Simulation summary

formula	symmetry	case	functional	mass-weighted displacement ΔQ between the charge states (+2/+1) [amu^½ Å]	largest displacement of an atom between the charge states (+2/+1) [Å]
polar orthorhombic HfO₂	Pca2₁	substitutional nitrogen on the oxygen site (N_O), 3-fold Hf-coordinated O site, mean distance 2.10 Å, total magnetic moment 1 μB for q = +2 and 0 μB for q = +1, metastable configuration for q = +1	HISS	2.74	0.20